Computed values

the decomposition of surface-bound CH3CH2OH to surface-bound CH2CH2OH and H on Rh(111) with 3.0 coadsorbed PF3 per nm² (slab cell with a surface area of 1.01 nm²) was studied in r2SCAN+rVV10//rev-vdW-DF2 (remark: not checked against measurements; the slab's lower magnetic state isn't used), where its ΔrE for separately adsorbed species equals -0.11 eV.
the reaction Al(CH3)I* → Al(CH3)* + I* on Al/Cu-terminated η2-CuAl(001) (axes b < c < a) was studied in rev-vdW-DF2 (remark: this method puts whole depositions too far uphill), where its ΔrE for separately adsorbed species equals -0.07 eV.
the reaction BHOC(CH3)(CHC(CH3)(O))* → BOC(CH3)(CHC(CH3)(O))* + H* on Pt(111) was studied in rev-vdW-DF2 (remark: not checked against measurements), where its ΔrE for separately adsorbed species equals -0.62 eV.
Within rev-vdW-DF2, the reaction AlBr* + H* → Al* + HBr* on Al-terminated D023-ZrAl3(110) (remark: this method puts whole depositions too far uphill) is found to have a ΔrE for separately adsorbed species of 1.53 eV.
Within rev-vdW-DF2//r2SCAN+rVV10, the reaction O-H* + O-SiMe2Cl* → (O)2SiMe2* + HCl (later ligand exchange; following O-H* + SiMe2Cl2 → O-SiMe2Cl* + HCl; the grafted Si is bonded to one O of the surface) on amorphous SiO2 surface with an OH density of 4.1 nm⁻² (in-plane supercell area 1.45 nm²) (remark: not checked against measurements; one patch of a glass that a learned potential made) is found to have a reaction energy to the separated products of 0.55 eV, a reaction energy to the adsorbed products, before desorption of 0.26 eV and an energy cost of desorbing the gaseous product from the surface of 0.29 eV.
Within rev-vdW-DF2, CH2CC* → CHCC* + H* on Si/Ti-terminated Ti5Si3(0001) (remark: not checked against measurements; the program warned about an electronic state) is found to have a ΔrE for separately adsorbed species of -1.16 eV.
Within r2SCAN+rVV10//rev-vdW-DF2, *MoF6 + *Si → *MoF5 + *SiF on Mo(111) (remark: this method puts whole depositions too far uphill) is found to have a ΔrE for separately adsorbed species of -1.91 eV.
Within optB88-vdW//rev-vdW-DF2, the reaction AlFI2* → AlI2* + F* on Al-terminated Ni2Al3(10-11) (remark: this method puts whole depositions too far uphill) is found to have a ΔrE for separately adsorbed species of 0.20 eV.
Within r2SCAN+rVV10//rev-vdW-DF2, the elementary step HCOOH* → COOH* + H* on the Ru(10-15) surface precovered by 1.2 chd nm⁻² (1.69 nm² cell, chd: 1,3-cyclohexadiene) (remark: not checked against measurements) is found to have a ΔrE for separately adsorbed species of -0.71 eV.
Within RPBE//rev-vdW-DF2, the reaction Ti(N(CH3)2)Cl* → TiCl* + N(CH3)2* on Si/Ti-terminated C54-TiSi2(131) (axes a < b < c) (remark: this method puts whole depositions too far uphill) is found to have a ΔrE for separately adsorbed species of 0.94 eV.
the reaction HCOOH* → HCOO* + H* on Ir(111) precovered with 3.9 CO per nm² (1.03 nm² cell) was studied in RPBE//rev-vdW-DF2 (remark: not checked against measurements), where its ΔrE for separately adsorbed species equals -0.24 eV.
The reaction InMe3 → InMe2* + Me* (dissociative adsorption) on Ge(100)-p(2×2) with tilted dimers and no adsorbates (in-plane supercell area 1.28 nm²) was studied in rev-vdW-DF2//r2SCAN+rVV10 (remark: not checked against measurements), where its energy of reaction, from isolated reactants to product equals -1.98 eV and its reaction energy relative to the separated reactants, product at the best site found equals -2.05 eV.
the dissociation of Mo(NH3)(PF3)2* into Mo(NH3)(PF3)* and PF3* on Mo/N-terminated β-Mo2N(001) was studied in r2SCAN+rVV10//rev-vdW-DF2 (remark: this method puts whole depositions too far uphill), where its ΔrE for separately adsorbed species equals 0.69 eV.
The reaction H2O(g) + C2H5* → OH* + C2H6(g) (exchange with a surface group; the molecule's H atom bonds to the surface group's C atom, and the rest of the molecule stays on the surface) at a surface Ga atom on otherwise uncovered (10-10) surface of GaN (co-adsorbed H on an adjacent N, slab supercell with 1.32 nm² surface area per side) was studied in HSE06-D3(BJ)//r2SCAN+rVV10 (remark: not checked against measurements), where its energy change on going from the separated reactants to the separated products equals -0.64 eV.
the reaction SiHN(C(CH3)(NCH3))(CH3)* → SiN(C(CH3)(NCH3))(CH3)* + H* on Co/Si-terminated CoSi2(110) was studied in rev-vdW-DF2 (remark: not checked against measurements), where its ΔrE for separately adsorbed species equals -0.40 eV.
Within HSE06-D3(BJ)//r2SCAN+rVV10, the etch step *Zr + *OH + HF(g) + NH3(g) → *Zr-F + H2O(g) + NH3(g) (HF turning OH into H2O, with NH3 as the proton's relay) on hydroxylated monoclinic ZrO2(001), with 7.5 bridging OH per nm² (1.07 nm² cell) (remark: not checked against measurements; other bonds change too) is found to have an overall reaction energy at the best site identified (reactants and products both separated) of -0.42 eV.
the reaction Al(N(CH3)2)2(acac)* → Al(N(CH3)2)(acac)* + N(CH3)2* on Al/Cu-terminated θ-CuAl2(101) (acac: acetylacetonate) was studied in r2SCAN+rVV10//rev-vdW-DF2 (remark: this method puts whole depositions too far uphill), where its ΔrE for separately adsorbed species equals -0.38 eV.
Within r2SCAN+rVV10//rev-vdW-DF2, the reaction PF3* → PF2* + F* on Al/Ru-terminated RuAl(110) (remark: not checked against measurements; the slab's lower magnetic state isn't used) is found to have a ΔrE for separately adsorbed species of -0.46 eV.
The reaction O-H* + TiCl4 → O-TiCl3* + HCl (first ligand exchange) on hydroxylated monoclinic HfO2(-111) surface bearing 2.3 terminal OH, 2.3 bridging OH and 2.3 H2O per nm² (A_cell = 1.31 nm²) was studied in r2SCAN+rVV10 (remark: not checked against measurements; other bonds change too), where its final-state energy with the by-product desorbed, referenced to the isolated reactants equals -1.29 eV, its pre-desorption reaction energy E_rxn (vs. separated reactants) equals -1.80 eV and its ΔE for desorption of the volatile product equals 0.51 eV.
Within r2SCAN+rVV10, the reaction O-H* + O-La(OH)2* → (O)2La(OH)* + H2O (condensation; following O-H* + LaCp3 → O-La(C5H5)2* + CpH and then O-La(C5H5)2* + H2O → O-La(C5H5)(OH)* + CpH and then O-La(C5H5)(OH)* + H2O → O-La(OH)2* + CpH; the grafted La is bonded to one O and two OH of the surface) on hydroxyl-terminated hexagonal La2O3(0001) with a surface OH density of 10.0 nm⁻² (in-plane supercell area 1.20 nm²) (remark: not checked against measurements) is found to have a reaction energy to the separated products of 1.60 eV, a reaction energy to the separated products at the best site found of 1.38 eV, a reaction energy to the adsorbed products, before desorption of 0.57 eV and an energy cost of desorbing the gaseous product from the surface of 1.03 eV.
The reaction H* + H* → H2(g) (recombinative desorption) at two neighbouring rebonded atoms at a step's foot (Si-H and Ge-H) on Cl-covered Si(001)-(2×1) with rebonded SB step edges, apart from the reacting sites (in-plane supercell area 4.73 nm²) was studied in RPBE//r2SCAN+rVV10 (remark: not checked against measurements), where its reaction energy to the separated products equals 1.73 eV, its reaction energy to the adsorbed products, before desorption equals 1.74 eV and its energy cost of desorbing the gaseous product from the surface equals -0.01 eV.
Within r2SCAN+rVV10//rev-vdW-DF2, the reaction Hf(NH3)CpCl3* → Hf(NH3)CpCl2* + Cl* on Hf/N-terminated HfN(100) (remark: this method puts whole depositions too far uphill; an adsorbate's ring lies on the surface, and has nearly left its metal) is found to have a ΔrE for separately adsorbed species of 0.63 eV.
Within r2SCAN+rVV10//rev-vdW-DF2, the reaction CH2NH2* → CH2NH* + H* on Ni/Si-terminated NiSi(010) (axes b < a < c) (remark: not checked against measurements) is found to have a ΔrE for separately adsorbed species of -0.31 eV.
The etch step (*Si)2(*SiH)SiH + H(g) → (*Si)(*SiH)SiH2 + *Si• (H• breaking the Si-Si back bond; biaxially strained by -2%) on hydrogen-passivated Si(100)-2×1 surface with one hydrogen atom on each dimer atom (A_cell = 1.14 nm²) was studied in rev-vdW-DF2//r2SCAN+rVV10 (remark: not checked against measurements), where its ΔE_rxn from isolated reactants to product equals -1.07 eV.